Task: estimate the r2SCAN result for NbMoO2 (P2_1/c, monoclinic).
Answer: mass density 7.27 g/cm3, decomposition energy ΔE_d (compound minus competing phases) 90 meV atom⁻¹, crystal binding energy relative to isolated atoms 6.44 eV/atom and DOS at the Fermi level 0.39 per eV per atom

Task: estimate the r2SCAN+rVV10 result for Sn5Te4 (C2, monoclinic).
Answer: mass density 6.38 g/cm3, decomposition energy ΔE_d (compound minus competing phases) 13 meV atom⁻¹, crystal binding energy relative to isolated atoms 3.28 eV/atom and DOS at the Fermi level 0.04 per eV per atom

Q: What does BEEF-vdW give for Cr6CoGa3 (P4/mmm, tetragonal)?
A: The mass density is 7.44 g/cm3, the decomposition energy ΔE_d (compound minus competing phases) is 69 meV atom⁻¹ and the DOS at the Fermi level is 0.37 per eV per atom.

Task: estimate the r2SCAN result for potassium tantalate (KTaO3) (Pm-3m, cubic).
Answer: mass density 7.01 g/cm3, decomposition energy ΔE_d (compound minus competing phases) -86 meV atom⁻¹ and crystal binding energy relative to isolated atoms 6.39 eV/atom
As measured, KTaO3 (Pm-3m) has a density of 7.022 g/cm³ (cubic perovskite, calculated from crystal structure).

Task: estimate the r2SCAN+rVV10 result for MoGeBi (Ama2, orthorhombic).
Answer: mass density 9.70 g/cm3, decomposition energy ΔE_d (compound minus competing phases) 73 meV atom⁻¹, crystal binding energy relative to isolated atoms 4.25 eV/atom and DOS at the Fermi level 0.27 per eV per atom

Q: What does r2SCAN+U give for Cu2Mn(PO4)2 (P-1, triclinic)?
A: The mass density is 3.99 g/cm3 and the decomposition energy ΔE_d (compound minus competing phases) is 66 meV atom⁻¹.

Q: What does r2SCAN+rVV10 give for Fr8Te3 (Pm-3m)?
A: The mass density is 4.81 g/cm3 and the decomposition energy ΔE_d (compound minus competing phases) is 49 meV atom⁻¹.

Q: What does r2SCAN give for TlYbZnCl7 (P-1, triclinic)?
A: The mass density is 3.88 g/cm3, the decomposition energy ΔE_d (compound minus competing phases) is 27 meV atom⁻¹ and the crystal binding energy relative to isolated atoms is 3.09 eV/atom.

Task: estimate the r2SCAN result for Ca2La3Ge5 (Pnma, orthorhombic).
Answer: mass density 5.48 g/cm3, decomposition energy ΔE_d (compound minus competing phases) 49 meV atom⁻¹, crystal binding energy relative to isolated atoms 4.38 eV/atom and DOS at the Fermi level 0.48 per eV per atom

Task: estimate the r2SCAN+rVV10 result for ordered CuGa0.5Al1.5PSe2 (C2, monoclinic).
Answer: mass density 4.31 g/cm3, decomposition energy ΔE_d (compound minus competing phases) 22 meV atom⁻¹ and crystal binding energy relative to isolated atoms 4.05 eV/atom

Task: estimate the r2SCAN result for Sr2Gd2O5 (R-3m).
Answer: mass density 6.75 g/cm3, decomposition energy ΔE_d (compound minus competing phases) 18 meV atom⁻¹ and crystal binding energy relative to isolated atoms 6.24 eV/atom

Task: estimate the r2SCAN result for CuPd2F6 (C2/m, monoclinic).
Answer: mass density 5.60 g/cm3, decomposition energy ΔE_d (compound minus competing phases) 114 meV atom⁻¹ and crystal binding energy relative to isolated atoms 3.37 eV/atom

Task: estimate the r2SCAN result for Rh2MnAl (P4/mmm, tetragonal).
Answer: mass density 8.77 g/cm3, decomposition energy ΔE_d (compound minus competing phases) 15 meV atom⁻¹, crystal binding energy relative to isolated atoms 5.26 eV/atom and DOS at the Fermi level 0.43 per eV per atom

Task: estimate the r2SCAN result for Ti3C2 (C2/m, monoclinic).
Answer: mass density 4.59 g/cm3, crystal binding energy relative to isolated atoms 6.76 eV/atom and DOS at the Fermi level 0.423 per eV per atom

Q: What does r2SCAN give for ordered Zr0.5Ti0.5Zn2 (F-43m, cubic)?
A: The mass density is 7.07 g/cm3, the decomposition energy ΔE_d (compound minus competing phases) is -5 meV atom⁻¹, the crystal binding energy relative to isolated atoms is 3.05 eV/atom and the DOS at the Fermi level is 0.37 per eV per atom.

Task: estimate the r2SCAN+U result for Cr2WO6 (Pbcn, orthorhombic).
Answer: mass density 6.79 g/cm3 and decomposition energy ΔE_d (compound minus competing phases) 65 meV atom⁻¹
As measured, Cr2WO6 (P42/mnm) has a density of 6680 kg/m³.